## tetragonal Pd₃IrSc₄ in P4/mmm
WC results
remark: doubtful
density of states within about 0.2 eV of the Fermi energy: 0.570 states/eV per atom

## rhombohedral ZnCo₄Cr₃ in R3̄m
rev-vdW-DF2 results
density of states within about 0.2 eV of the Fermi energy: 0.955 states/eV per atom
DOS spin polarization near EF: 91.36 %
largest local magnetic moment (spin contribution): 1.429 μ_B